We ran DFT (r2SCAN) on lithium fluoride (Pnma) and found that its formation energy ΔEcp relative to the most competing phases is 70 meV atom⁻¹. We ran r2SCAN+rVV10 on Hg5Cd12GeSe6S12 (Cm) and found that its ΔHf is -0.56 eV per atom. We ran DFT (r2SCAN) on TlBa₂IrNb₂O₉ (R-3m) and found that its V/N is 14.7 A^3/atom. We ran DFT (r2SCAN) on FeV₃N₄(20-21) surface (P6₃/mmc) and found that its γ_surf is 2.70 J/m². When ZnMn₃Sc₈O₁₆(001) surface (P-4m2) is calculated with PET-MAD, on structures that it relaxed and DFT didn't (remark: on (001), next to Mn, O and Sc), the MLIP activation barrier Ea for H₂ dissociation from the gas phase at MLIP-optimized geometries is 1.20 eV, the H₂ dissociation barrier from the adsorbed state, with energies and relaxed structures from a machine-learned interatomic potential is 1.27 eV and the MLIP transition-state energy for H₂ dissociation on MLIP-relaxed structures is 1.20 eV. When Sc₃TaN₄ (Cmmm) is calculated with DFT (r2SCAN), the magnetic moment per atom is 0.00 μ_B/atom. When Ga₂Ti₂O₇ (C2/c) is calculated with derived from the study of a defect (r2SCAN, against HSE06's band edges), and from the study of self-trapping (r2SCAN, with the carrier's self-interaction removed), the reaction energy for replacement of a hole by a proton is -1.86 eV. When Mo₂Pd (C2/m) is calculated with DFT (r2SCAN), the V/N is 15.4 A^3/atom. When NbV₃Re₄(101) surface (I4/mmm) is calculated with DFT (r2SCAN), the γ_surf is 3.57 J/m². When Ba₂TiSnO₆ (Fm-3m) is calculated with hybrid DFT (HSE06), the theoretical band gap is 4.58 eV. When Th₃IrIn₅ (P-62m) is calculated with DFT (r2SCAN), the magnetic moment per atom is 0.00 μ_B/atom. When Hf₃WC₄ (Cmmm) is calculated with DFT (r2SCAN), the theoretical band gap is 0.00 eV. We ran r2SCAN+rVV10 on ordered NaMg₂In₀.₈Ga₀.₂Te₄(100) surface (Pmn2₁) and found that its γ_surf is 0.39 J/m². When Pt₄Ga₃Ge₅ (P-43m) is calculated with DFT (r2SCAN), the magnetic moment per atom is 0.00 μ_B/atom. We ran DFT (r2SCAN) on LaIr2Si2 (P4/nmm) and found that its ΔHf is -1.10 eV per atom. We ran r2SCAN+rVV10 on LiMgCd₄Zn₅InS₁₂ (P2/m) and found that its shear modulus is 20 GPa and its modulus of elasticity is 53 GPa.